DFT results

[r2SCAN] Sc5In2Bi in I4/mcm: CIE L* = 74, redness (a*) = 3, CIELAB b* = 4, C* (CIELAB color) = 5
[r2SCAN] Y₂Pd₂In in C2/c: V_zz(In) = -4.75 ×10²¹ V/m², EFG asymmetry (In) = 0.46, modulus of the indium nuclear quadrupole coupling e²Qq/h = 88.6 MHz, highest NQR transition frequency for In = 14.5 MHz
[r2SCAN+rVV10] CaSnSe2 in R-3m: average volume per atom = 26.8 Å^3/atom
[r2SCAN] Y₂ScB₆ in Pbam: Re(ε) at 633 nm = 6.7, Im(ε) at 633 nm = 13